First-principles data

| Formula | Case | Method | Remark | Isotropic ⁴⁷Ti hyperfine coupling a [MHz] | Axial ⁴⁷Ti hyperfine coupling b (A∥ = a + 2b) [MHz] | Quadrupole coupling eQVzz/h of ⁴⁷Ti [MHz] | Field-gradient asymmetry η | Net spin on the atom (in its Voronoi cell) [electrons] | Net p spin on the atom (in its PAW sphere) [electrons] |
|---|---|---|---|---|---|---|---|---|---|
| anatase titanium dioxide | H at an interstitial site next to an Al substitutional on Ti (H$_\text{i}$–Al$_\text{Ti}$), charge +1, spin 1/2, about Cs symmetry, nucleus: Ti with 6 O at 1.87 to 2.35 Å, 2.35 Å from the atom with the most spin | HSE | a lower, rearranged state exists | 1.36 | -0.02 | 34.6 | 0.04 | -0.008 | -0.002 |